{"compound": "ordered CdS0.25Se0.25Te0.5", "space_group": "P-42m, tetragonal", "system": "shear strain of +2.25% between the [001] and [100] directions", "method": "HSE06", "calculated bandgap [eV]": 1.3}
{"compound": "Ba2SeH2", "space_group": "I4/mmm", "system": "on the lattice of Sr2SeH2", "method": "HSE06+BSE", "refractive index at 589 nm including excitonic effects": 2.558}
{"compound": "Lu2SbO2", "space_group": "I4/mmm, tetragonal", "method": "HSE06", "lowest optical phonon frequency at Γ (imaginary shown as negative) [cm⁻¹]": 57.86}
{"compound": "Sr6Bi3IBr2", "space_group": "C2/m, monoclinic", "system": "+4.5% (001) biaxial strain, out-of-plane dimension fixed", "method": "PBEsol", "ΔE vs. the undeformed cell [meV atom⁻¹]": 26.76, "mean biaxial stress (tension positive) [GPa]": 2.333}
{"compound": "chalcopyrite ZnSiAs2", "method": "HSE06", "calculated minimum direct energy gap [eV]": 1.789, "experiment": "smallest direct gap 2.12 eV (300 K, reflectance spectra)"}
{"compound": "TiNb2TaC4", "space_group": "Pmm2", "method": "OFR2", "formation energy [eV atom⁻¹]": -0.8}
{"compound": "MnCrAl", "space_group": "P4/nmm, tetragonal", "method": "HSE06", "lowest optical phonon frequency at Γ (imaginary shown as negative) [cm⁻¹]": 162.8}
{"compound": "GaScO3", "space_group": "R3c, rhombohedral", "method": "SOGGA", "formation energy [eV atom⁻¹]": -2.7}